We ran r2SCAN+rVV10 on the (010) facet of magnesium manganese fluoride MgMnF₄ in C2/c, monoclinic (10.8 Å thin film) and found that its VBM depth below vacuum is 6.26 eV.